Calculations on gaseous IrCp(CO)(PF3) (name: carbonyl(cyclopentadienyl)(trifluorophosphine)iridium) with binary-encounter-Bethe (BEB) theory on G0W0 levels//ωB97X-D3(BJ) (remark: not checked against measurements) yield an electron-impact TICS at 50 eV of 24.9 Å², an electron-impact TICS at 70 eV of 26.9 Å², an electron-impact TICS at 100 eV of 26.8 Å², an electron-impact TICS at 200 eV of 22.2 Å², an electron-impact TICS at 500 eV of 13.5 Å² and an electron-impact TICS at 1000 eV of 8.35 Å². With r²SCAN, we obtain for an As vacancy near the As-terminated GaAs(001)/Al2O3 interface (6.5 Å into the GaAs from interface 1, the upper As-terminated (001) face of GaAs against Al2O3, at a site bonded to 4 Ga) (remark: one site in one model; the defect moves or rebonds away from this site; not converged with the cell's size; the same calculation in HSE06 missed its lab check) an effective correlation energy U (negative for negative-U behavior), charge state -1 of 0.25 eV and an effective correlation energy U (negative for negative-U behavior), charge state -2 of -0.30 eV. With r2SCAN-D4//ωB97X-D3(BJ), we obtain for the gas-phase dissociative ionization e⁻ + MgCp(OtBu) → MgCp + OtBu⁺ (rearranged) + 2 e⁻ (remark: not checked against measurements) a 0 K thermochemical threshold energy of 9.85 eV. Calculations on a Si dangling bond (backed by three O) with Al in place of the Si near the interface of SiO2 on Si0.75Ge0.25(001) strained to Si (3.6 Å into the amorphous SiO2 from interface 2) with HSE06 (remark: one site in one model) yield a net spin magnetic moment in charge state 0 of 0.00 μ_B, an Al–O bond length, the shortest bond of the Al atom, in charge state 0 of 1.666 Å and an atomic charge of Al in the intrinsic atomic orbital basis, charge state 0 of 1.52 e. With PBE0-D3(BJ) on r2SCAN+rVV10 geometries, we obtain for the reaction Si-O + H2 → Si-H + H-O of one molecule with one Si-O bond in a-ZrSiO4 (at one 1.67 Å bond picked for a low product, with the attacked Si bonded to 4 O, and the leaving O to 1 Si and 2 Zr at angles of 98° and 105° to the bond) (remark: a learned potential made the glass) a calculated E_g(Γ) before the molecule arrives of 6.26 eV, a calculated zone-centre energy gap of the cell before the neighbouring molecule reacts of 6.28 eV, a calculated gamma-point energy gap of the simulation cell at the TS geometry of 6.15 eV and a calculated supercell band gap at Γ in the product state of 6.06 eV. Calculations on cleavage through a sheet of Ge on Si sites in the (001) plane of tetragonal molybdenum disilicide (#139) (C11b structure, 2.44 Ge per nm² or 1 per 4 primitive cells of the plane, neutral cell, cut between atomic planes 1.33 Å apart, with Si outermost on both sides) with RPBE on rescaled r2SCAN geometries (remark: not checked against measurements) yield an E_seg per Ge atom (bulk → relaxed cleavage surface, negative values weaken cohesion) of -0.95 eV, a relaxed (W_sep − W_sep,pure)/W_sep,pure of -8.4 % and a relaxed work of separation W_sep (both surfaces combined) of 3.98 J m-2. Calculations on the band of the Hf-O stretch of OH bonded to Hf and Zr (one mode per cell) at the reacting site after the step O-H* + ZrCl4 → O-ZrCl3* + HCl on hydroxylated (-111) surface of monoclinic HfO2 with 2.3 terminal OH/nm² and 2.3 bridging OH/nm² (1.3 nm² cell) with r2SCAN+rVV10 (remark: not checked against measurements; the product may have lower forms; less sure, as it couples to atoms that were held) yield an I_IR per cell (E ⊥ surface) of 8.5 km/mol. With ωB97X-D3(BJ), we obtain for the transition state of the gas-phase abstraction ZrCl4 + GeH3 → ZrCl3 + GeH3Cl (doublet path) an absolute value of the imaginary frequency of 90 cm⁻¹, a r(Zr–Ge) for the extra bond linking the two reactants of 3.05 Å, a Zr-Ge Mayer bond order (extra bond between the reactants) of 0.33, a Hirshfeld fragment charge (first reactant) of -0.27 e and a fragment spin population of reactant 1 of 0.83. Calculations on an O atom (bonded to 1 In, 1 Ga and 2 Zn; 4.00 Å from the defect) at interstitial H (charge -1; as a hydroxyl; nearest metals In at 2.5 Å, In at 2.6 Å, In at 2.6 Å, Ga at 2.7 Å and Zn at 3.0 Å) in amorphous In-Ga-Zn oxide (In:Ga:Zn = 5:1:3) with r²SCAN (remark: not checked against measurements; a learned potential made the glass; it may ionize in a larger cell; metals trap two of the electrons, and in HSE06 such forms are almost never as stable as charge +1; without the cell's charged background, about 0.2 eV higher per unit of positive charge; with the core hole its sign may differ) yield a ΔE_B(O 1s, initial state) with respect to the pristine-film O average of -0.13 eV and an initial-state O 1s core-level binding energy shift relative to the same atom in the defect-free structure of 0.16 eV. Calculations on a C atom (in C5H13O2Si; bonded to 3 H and O; one of 2 alike) of the adsorbed product of the step O-H* + Si(nPr)(OMe)3 → O-Si(nPr)(OMe)2* + MeOH on hydroxylated α-cristobalite SiO2(101) (single silanols, 4.9 OH/nm²) (coverage 0.61 per nm²) with r2SCAN ΔSCF on r2SCAN+rVV10 geometries (remark: not checked against measurements; the product may have lower forms) yield a core-level C 1s binding-energy shift (relative to C bonded to 3 H and O in gaseous Si(nPr)(OMe)3, a mean over 3 such atoms) of 0.13 eV, an initial-state part of the C 1s shift (relative to C bonded to 3 H and O in gaseous Si(nPr)(OMe)3, a mean over 3 such atoms) of 0.81 eV and a final-state (screening) part of the C 1s shift (relative to C bonded to 3 H and O in gaseous Si(nPr)(OMe)3, a mean over 3 such atoms) of -0.68 eV. With r2SCAN+rVV10 on r2SCAN geometries, we obtain for an extra Y atom in hydrogenated amorphous silicon carbonitride (SiCN:H) with 21% H (charge +3, Fermi level at mid-gap, mean over cells' lowest sites) (remark: not checked against measurements; the glass is a bond-switching model; the guest binds to a flaw of the glass in some cells; the glass settled further in some cells) a solution energy relative to bulk Y of -0.62 eV and a solution energy relative to an isolated Y atom of -4.95 eV. Calculations on an F atom (in F5W; bonded to W; F-W 1.84 Å; one of 2 alike) of the adsorbed product of the step O-H* + WF6 → O-WF5* + HF on hydroxylated bixbyite In2O3(111), with 3.4 bridging OH per nm² (coverage 0.56 per nm²) with r2SCAN on r2SCAN+rVV10 geometries (remark: the product may have lower forms) yield a ground-state Bader charge of F of -0.59 e. With HSE06, we obtain for B on Si's site next to Pt on Si's site in diamond cubic Si (Fd-3m) (in its lowest form at each charge) a change in charged-state formation energy at E_F = VBM, q = -1, hydrostatic ΔV/V = -1.5% of -207 meV, a change in charged-state formation energy at E_F = VBM, q = -1, hydrostatic ΔV/V = +1.5% of 198 meV, a ΔE_f at -2% biaxial strain in the (001) plane, lowest-energy defect orientation, q = -1, E_F = E_VBM of -721 meV, a ΔE_f at +2% biaxial strain in the (001) plane, lowest-energy defect orientation, q = -1, E_F = E_VBM of 45 meV, a change in defect formation energy at -1% strain under uniaxial stress along [110] for charge state -1, most favorable orientation, Fermi level at the VBM of -218 meV and a change in defect formation energy at +1% strain under uniaxial stress along [110] for charge state -1, most favorable orientation, Fermi level at the VBM of -42 meV. Calculations on SiCl4(a) → SiCl3(a) + Cl(a) on Si-terminated Mo3Si(110) predosed to a coverage of 7.4 Br atoms/nm² (1.35 nm² cell) with RPBE//rev-vdW-DF2 (remark: the saddle has no imaginary mode on a rigid slab; the layer rearranges into a higher form than its reference, and a lower one may exist; a lower path may have been missed) yield an apparent activation energy relative to the gas-phase reactant of 3.95 eV. With DD-PBE0 on HSE06 geometries, we obtain for a Cd_Al center in aluminum nitride (charge 0, spin 1/2, about C3v symmetry, nucleus: N with 3 Al at 1.83 to 1.87 Å and 1 Cd at 2.12 Å, 3.49 Å from the atom with the most spin, mean of 3 alike) a ¹⁴N isotropic hyperfine coupling constant of 1.26 MHz, an axial part b of the ¹⁴N hyperfine interaction (A∥ = a_iso + 2b) of 3.14 MHz, a quadrupolar coupling constant C_Q for nitrogen-14 of 1.22 MHz and a spin density integrated over the atom's Voronoi cell of 0.059 electrons. With HSE06 on r2SCAN geometries, we obtain for an O atom (bonded to 2 In and 2 Zn; 3.15 Å from the defect) at an O vacancy (charge 0; the missing O was bonded to 4 Zn; nearest metals Zn at 1.6 Å, Zn at 1.8 Å, Zn at 1.8 Å, Zn at 2.2 Å and Zn at 2.7 Å) in a-In-Zn-O (cation ratio In:Zn = 1:5) (remark: such values missed their lab check; a learned potential made the glass; it may ionize in a larger cell) a ¹⁷O NMR quadrupolar coupling parameter C_Q of -3.02 MHz. With HSE06, we obtain for Li on Mg's site next to a vacancy of O in MgO (Fm-3m) (charge 0, spin 1/2, about C4v symmetry, nucleus: O with 6 Mg at 2.09 to 2.13 Å, 2.09 Å from the atom with the most spin, mean of 4 alike) a p-orbital spin population in the atom's PAW sphere of 0.015 electrons. Calculations on an O atom (neighbours Ga at 1.84 Å (which has 4 O), Ga at 1.86 Å (4 O), Zn at 1.91 Å (4 O)) in amorphous Ga-Zn oxide (Ga:Zn = 2:1) (defect-free, quenched sample 1, 1 eV broadening, energy scale calibrated to ZnO's measured peak) with LAK with a full core hole on r2SCAN geometries (remark: not checked against measurements; a learned potential made the glass) yield an O K-edge XAS cross section at the maximum of the sole peak of 1.21 Mb. With r2SCAN+rVV10//rev-vdW-DF2, we obtain for dissociation of adsorbed Ir(CH2CH)(C2H4)(acac) into adsorbed Ir(CH2CH)(C2H4) and adsorbed acetylacetonate on the (100) surface of Ir (acac: acetylacetonate) (remark: the same calculation in rev-vdW-DF2 missed its lab check; the saddle has no imaginary mode on a rigid slab; the barrier may be too low, as DFT didn't follow the whole path) an E_TS − E_IS, with the adsorbed reactant as initial state of 0.71 eV. Calculations on dissolved Fe in trigonal ditantalum nitride (#162) (rich limits set by the pure elements or spontaneous vacancies, ignoring other compounds) with optB86b-vdW on r2SCAN geometries (remark: the same calculation in r2SCAN missed its lab check) yield an equilibrium activation energy for diffusion by the Ta vacancy mechanism, relative to its most stable site (Ta-rich limit) of 5.37 eV and an activation energy for Ta-vacancy-mediated diffusion at equilibrium under N-rich conditions, referenced to the most stable site of 3.82 eV. Calculations on an O atom (bonded to H and C; donating an H bond to O) of intact adsorbed HCOOH on chlorinated rutile TiO2(110), with 2.6 terminal Cl and 2.6 bridging Cl per nm² (coverage 0.87 per nm²) with r2SCAN ΔSCF on r2SCAN+rVV10 geometries (remark: its lab check passed, but had no case like this) yield an O 1s core ionization energy (relative to the vacuum level of the surface with no adsorbate, calibrated using one experimental peak) of 539.83 eV, an O 1s BE shift from the substrate signal of 3.26 eV, an O 1s core-level shift excluding final-state screening, relative to the same line of the substrate of 1.30 eV and a ΔBE_final(O 1s) vs. substrate peak of 1.96 eV. Calculations on a Ta_C center in orthorhombic silicon carbodiimide nitride (#41) with G₀W₀@r2SCAN + r2SCAN relaxation energies (remark: spin-orbit coupling matters here, and is left out; less sure for a partly filled d or f shell; the host's gap may be too narrow; not converged with the cell's size; not checked against measurements) yield an E(+/2+) - E_VBM of 0.95 eV. With HSE06 on r2SCAN geometries, we obtain for the recoil ejection of F from the surface of fluorinated α-Al2O3(0001), with 15.3 bridging F per nm² (kick 50° from the outward normal at a random open azimuth to the F atom, which has 2 F-Al bonds to the surface and is outermost, 1.37 nm² cell at 0 K) (remark: not checked against measurements) a rigid dissociation energy for loss of neutral F (no atoms relaxed) of 7.55 eV. With LAK on r2SCAN geometries, we obtain for an O atom (bonded to 1 In and 3 Zn; 3.99 Å from the defect) at interstitial H (charge +1; as a hydroxyl; nearest metals Zn at 2.5 Å, In at 2.7 Å, Zn at 2.7 Å, In at 2.8 Å and In at 3.5 Å) in a-InGaZnO (In:Ga:Zn = 2:1:2) (remark: such values missed their lab check; a learned potential made the glass; includes a lasting rearrangement of the glass) a ¹⁷O NMR quadrupolar coupling parameter C_Q of 2.67 MHz. Calculations on the N_O–Sr_Hf complex in ordered Hf0.5Zr0.5O2 (#7) (an ordered alloy, in its lowest form at each charge) with HSE06 (remark: not checked against measurements) yield an E(+/2+) - E_VBM of 1.59 eV, a pressure coefficient of the (+2/+1) transition level relative to the valence band maximum of -22 meV/GPa and a pressure coefficient of E_C − ε(+2/+1) of 33 meV/GPa. With ωB97X-D3(BJ), we obtain for the reactant complex of the gas-phase ligand exchange NiH(tmeda)Cl + AlH3 → NiH2(tmeda) + AlH2Cl (triplet; tmeda: tetramethylethylenediamine) (remark: a ground state's spin is unsure) an entropy change from the isolated reactants at 298 K and 1 bar of -160.5 J/(mol K). Calculations on the reaction Al* + N2H4(g) → Al(N2H4)* at the added Al atom (originally bonded to 5 F) on α-AlF3(01-12) with an added AlF3 monomer (1.92 nm² cell) with ωB97M-V//r2SCAN+rVV10 (remark: not checked against measurements; a state may be metastable) yield an energy change on ligand uptake of -2.18 eV. With RPBE on rescaled r2SCAN geometries, we obtain for a free-standing 1.28 nm thick (0001) film of hexagonal tungsten carbide (#187) (9 atomic layers, both faces W-terminated, with 6.8 N atoms/nm² adsorbed in an ordered layer on the top face, 300 K, current along [1-100]) (remark: not checked against measurements) a conductance per unit width in the ballistic limit of 7.65 G₀/nm, a ballistic conductance per unit cross-sectional area of 0.461 ×10¹⁵ S/m², an area-normalized ballistic conductance relative to bulk of 1.68, a σ/σ_bulk (same constant τ) of 1.37 and a fraction of the adsorbate-free film's ballistic conductance along the same lattice direction of 1.15. Calculations on vanadium substituting for Zr in monoclinic zirconia (net spin 1 μB at charge +2 and 0 μB at charge +1) with HSE06 (remark: the same atoms are lower as another defect; the host also self-traps holes; such energies were too low in their lab check) yield a vertical photoionization energy for hole emission from charge state +2 of 1.69 eV. With rev-vdW-DF2, we obtain for Zr(C2H4)Cp2Cl adsorbed on Al-terminated D023-ZrAl3(110) a q_Bader(ads) of -0.85 e, an adsorbate-induced work function change, one adsorbate per 2.45 nm² of -0.48 eV and a highest harmonic wavenumber of the adsorbate of 3162 cm⁻¹. With rev-vdW-DF2, we obtain for the reaction Ni(EtCp)2* → Ni(cyclo[C(CHCH3)CHCHCHCH])(EtCp)* + H* on Ni/Si-terminated NiSi(111) precovered with 7.8 Ni per nm² (1.54 nm² cell) a r(C···H) of the scissile bond in the transition structure of 1.96 Å, a modulus of the imaginary harmonic frequency of the transition structure on a rigid slab of 391 cm⁻¹, a net Bader charge on the adsorbate in the activated complex of -0.17 e and an E_ZPE(TS) − E_ZPE(IS) of -0.15 eV. With r2SCAN on HSE06 geometries, we obtain for a H_i center in germanium (at the measured lattice, charge 0, spin 1/2, about D3d symmetry, nucleus: H with 2 Ge at 1.67 to 1.68 Å, part of the defect, 1.67 Å from the atom with the most spin) (remark: this charge is never the stable one; probably depends on the cell's size) an isotropic ¹H HFCC a_iso of -39.1 MHz, an electron–nuclear dipolar coupling A_dip of ¹H (A∥ = A_iso + 2A_dip) of 9.99 MHz and a spin density integrated over the atom's Voronoi cell of 0.063 electrons.